Simulation summary

When bis(ethylcyclopentadienyl)ruthenium adsorbed on a full inhibitor layer of phenol (bound by phenol → C6H5O* + H*; 1.7 per nm²) on a-Si₃N₄ with 4.3 NH₂/nm² and 4.3 NH/nm² (supercell area 1.16 nm², p_gas = 10 Pa) is calculated with transition-state theory on ωB97M-V//r²SCAN+rVV10 (remark: not checked against measurements; one patch of a glass that a learned potential made; the slab has a lower form; with estimated vibrations), the log10 θ_mol,eq (fractional, non-reactive) at 250 °C is -3.6. We ran transition-state theory on ωB97M-V//r²SCAN+rVV10 on the reaction O-H* + TiBr4 → O-TiBr3* + HBr at a full inhibitor layer of (dimethylamino)trimethylsilane (bound by SiMe3(NMe2) + H* → SiC3H9* + C2H7N; 2.8 per nm²), less one molecule per cell, on amorphous SiO2 with 4.1 OH per nm² (1.45 nm² cell, gas at 10 Pa) (remark: not checked against measurements; one patch of a glass that a learned potential made; the slab has a lower form; with estimated vibrations) and found that its Arrhenius activation energy Ea with the adsorbed state as initial state, T = 400 °C is 0.77 eV, its log10 of the rate constant from the adsorbed state in s⁻¹ at 400 °C is 7.1, its common logarithm of the rate coefficient for the reverse process (per second) at 400 °C is 8.2 and its log10 of the reaction probability per impingement at T = 400 °C is -6.4. When SiH3(NSi2H6) adsorbed on a full inhibitor layer of butanethiol (bound by BuSH → C4H9S* + ½ H2; 6.1 per nm²), less one molecule per cell, on clean Cu(111) (cell footprint 1.48 nm²) is calculated with transition-state theory on rev-vdW-DF2//r²SCAN+rVV10 (remark: not checked against measurements; with estimated vibrations), the lg(k_des/s⁻¹), molecular desorption, T = 150 °C is 12.5. When the reaction MoOF4 → MoOF3* + F* at a full inhibitor layer of butanethiol (bound by BuSH → C4H9S* + ½ H2; 6.1 per nm²) on clean W(110) (supercell area 1.48 nm², p_gas = 10 Pa) is calculated with transition-state theory on optB88-vdW//r²SCAN+rVV10 (remark: not checked against measurements; from a constrained structure, not a true saddle; the adsorbed precursor is ionized, so this holds only at about one per cell; the top may be a constrained point on the way into the layer; with estimated vibrations), the log10 of the net rate per site in s⁻¹ at 250 °C, ignoring competing reactions is -8.3, the log10 of the net rate per site in s⁻¹ at 400 °C, ignoring competing reactions is -6.4 and the log10 of the net rate per site in s⁻¹ at 550 °C, ignoring competing reactions is -5.2. When the reaction [C6H13BO2]* + Ru(tmm)(CO)3 → [C6H13BO2]Ru(tmm)(CO)2* + CO (Ru(tmm)(CO)3 = tricarbonyl(trimethylenemethane)ruthenium) at a full inhibitor layer of pinacolborane (bound by HBpin → HBpin*; 2.2 per nm²), less one molecule per cell, on clean TiN(100) (cell footprint 1.78 nm²) is calculated with optB88-vdW//r²SCAN+rVV10 (remark: not checked against measurements; from a constrained structure, not a true saddle; its electronic state is in doubt), the apparent activation energy relative to the separated reactants is 1.44 eV and the activation energy from the adsorbed state is 2.72 eV. When the reaction O-[C3H9Si]* + MoO2(acac)2 → O-MoO(acac)2(O[C3H9Si])* (MoO2(acac)2 = bis(acetylacetonato)dioxomolybdenum) at a full inhibitor layer of (dimethylamino)trimethylsilane (bound by SiMe3(NMe2) + H* → SiC3H9* + C2H7N; 2.7 per nm²), less one molecule per cell, on amorphous Al₂O₃ surface with an OH density of 7.2 nm⁻² (cell footprint 1.11 nm²) is calculated with HSE06-D3(BJ)//r²SCAN+rVV10 (remark: not checked against measurements; an unconfirmed saddle; one patch of a glass that a learned potential made; the slab has a lower form), the apparent activation energy relative to the separated reactants is 1.24 eV. When the reaction O-H* + Hf(OiPr)4 → O-Hf(OiPr)3* + iPrOH (Hf(OiPr)4 = tetraisopropoxohafnium) on amorphous HfO₂ surface with an OH density of 6.7 nm⁻² (cell footprint 2.39 nm²) is calculated with r²SCAN+rVV10 (remark: one patch of a glass that a learned potential made), the length of the Hf-O bond created by the reaction, measured in the product is 1.92 angstrom. When the reaction Hf(NMe2)4 → C8H23HfN4* + H* (by C-H scission; Hf(NMe2)4 = tetrakis(dimethylamido)hafnium) at a full inhibitor layer of butanethiol (bound by BuSH → C4H9S* + H*; 4.4 per nm²), less one molecule per cell, on bare (010) surface plane of NiSi (Pnma indexing, shortest cell edge along b) (cell footprint 1.13 nm²) is calculated with rev-vdW-DF2//r²SCAN+rVV10 (remark: not checked against measurements; the inhibitors move aside, over an unknown barrier; the reference layer relaxed to a lower form; the slab has a lower form), the apparent activation energy relative to the separated reactants is 1.39 eV and the ETS(inhibited) − ETS(uninhibited), each at its best site is 3.11 eV. When the reaction Ge-H* + MoO2Cl2 → Ge-(MoO2Cl2·H)* on Si0.5Ge0.5(100)-(2×1), with one H on each dimer atom (1.22 nm² cell, gas at 10 Pa) is calculated with transition-state theory on rev-vdW-DF2//r²SCAN+rVV10 (remark: this method missed its lab check on sticking probabilities; one random arrangement of the alloy; with estimated vibrations), the log10 of the rate constant from the adsorbed state in s⁻¹ at 250 °C is 4.0. When the reaction O-H* + MoO2Cl2 → O-MoO2Cl* + HCl at a full inhibitor layer of 3-hexyne (bound by hexyne + H* → C6H11*; 2.8 per nm²), less one molecule per cell, on Co native oxide surface model: wurtzite CoO(0001), 5.7 OH/nm², all bridging (cell footprint 1.40 nm²) is calculated with r²SCAN+rVV10 (remark: not checked against measurements; other bonds change too), the ΔE, separated reactants → adsorbed products is -1.80 eV and the reaction energy from the separated reactants to the separated products is -1.69 eV. We ran transition-state theory on rev-vdW-DF2//r²SCAN+rVV10 (no better than guessing on published processes) on the initial uptake of (cyclopentadienyl)tris(dimethylamido)hafnium with no inhibitor on bare Cu(111) versus β-Si3N4(0001) with 6.0 Cl and 6.0 NH per nm² (precursor at 10 Pa) (remark: this method missed its lab check on sticking probabilities; first steps on ideal surfaces, not a film's selectivity; the limits are for a further step that takes 1 s or no time; this approach missed its lab check on selectivity; uptake on Cu(111) may be too high; uptake on chlorinated Si3N4 may be too high) and found that its lower limit of log10 of the uptake rate on Cu(111) over that on chlorinated Si3N4 (150 °C) is 36.3, its lower limit of log10 of the uptake rate on Cu(111) over that on chlorinated Si3N4 (250 °C) is 30.1, its lower limit of log10 of the uptake rate on Cu(111) over that on chlorinated Si3N4 (350 °C) is 25.9, its upper limit of log10 of the uptake rate on Cu(111) over that on chlorinated Si3N4 (150 °C) is 43.4, its upper limit of log10 of the uptake rate on Cu(111) over that on chlorinated Si3N4 (250 °C) is 35.9 and its upper limit of log10 of the uptake rate on Cu(111) over that on chlorinated Si3N4 (350 °C) is 30.7. We ran optB88-vdW//r²SCAN+rVV10 on tricarbonyl(trimethylenemethane)ruthenium adsorbed on a full inhibitor layer of (dimethylamino)trimethylsilane (bound by SiMe3(NMe2) + H* → SiC3H9* + C2H7N; 3.4 per nm²) on dimerized Si(100)-(2×1) slab bearing one OH per dimer along one side of the row and one H per dimer along the other (cell footprint 1.18 nm²) (remark: not checked against measurements) and found that its molecular adsorption energy (negative if bound) is -0.55 eV. When the reaction [C2H3O2]* + CoCp(CO)2 → [C2H3O2]Co(C5H5)(CO)* + CO (CoCp(CO)2 = dicarbonyl(cyclopentadienyl)cobalt) at a full inhibitor layer of acetic acid (bound by AcOH → C2H3O2* + ½ H2; 7.6 per nm²) on clean Ru(0001) (cell footprint 1.57 nm²) is calculated with rev-vdW-DF2//r²SCAN+rVV10 (remark: not checked against measurements), the ΔE, separated reactants → adsorbed products is 1.73 eV and the reaction energy from the separated reactants to the separated products is 1.83 eV. When the reaction RuCp2 → C10H9Ru* + H* (by C-H scission; RuCp2 = bis(cyclopentadienyl)ruthenium) on disordered RuO₂/Ru(0001) with 3.8 OH nm⁻², a stand-in for ruthenium's native oxide (cell footprint 1.57 nm²) is calculated with r²SCAN+rVV10 (remark: this method missed its lab check on barriers; a higher saddle may lie on the way; a lower path may exist; one patch of a glass that a learned potential made), the activation energy from the adsorbed state is 1.76 eV and the apparent activation energy relative to the separated reactants is 0.65 eV. We ran rev-vdW-DF2//r²SCAN+rVV10 on the reaction O-[C5H13O2Si]* + HfCl4 → O-HfCl3* + [C5H13O2Si]Cl at a full inhibitor layer of trimethoxy(propyl)silane (bound by Si(nPr)(OMe)3 + H* → SiC5H13O2* + CH4O; 2.0 per nm²) on amorphous WO₃, OH coverage 4.1 nm⁻² (native WOx model) (cell footprint 1.46 nm²) (remark: not checked against measurements; from a constrained structure, not a true saddle; one patch of a glass that a learned potential made) and found that its apparent activation energy relative to the separated reactants is 1.67 eV and its activation energy from the adsorbed state is 2.40 eV. When the reaction CoCp2 → Co(C5H5)* + C5H5* (CoCp2 = bis(cyclopentadienyl)cobalt) on clean Mo(110) (supercell area 1.12 nm², p_gas = 10 Pa) is calculated with transition-state theory on optB88-vdW//r²SCAN+rVV10 (remark: r2SCAN+rVV10 missed its lab check on sticking probabilities; crowded by its periodic images; from a constrained structure, not a true saddle; the adsorbed molecule has a nearly broken bond; with estimated vibrations), the log10 of the rate constant from the adsorbed state in s⁻¹ at 250 °C is 2.5.